Zn$_3$Zr in P6$_3$/mmc, neutral vacant zinc site, 24-site supercell, μ_Zn at the Zn-rich limit / LDA (remark: doubtful: it includes the strain energy of another functional's geometry) / ΔE$_f$ 1.8 eV